First-principles data

r2SCAN gives HoCoGe (Pnma) a least Grüneisen parameter of a zone-centre line above 50 cm⁻¹ of 0.39, a highest zone-centre line's Grüneisen parameter of 1.87, a highest zone-centre line's slope with pressure of 4.79 cm⁻¹ per GPa, a highest vibration at Γ, without the longitudinal shift of 221 cm⁻¹, a highest Raman-active line's slope with pressure of 4.79 cm⁻¹ per GPa and a bulk modulus under hydrostatic pressure of 86 GPa.

r2SCAN+U predicts that Mg<sub>8</sub>Mn<sub>3</sub>O<sub>11</sub> (R-3m) (remark: without LO-TO splitting) has a highest zone-center phonon of 689 cm⁻¹.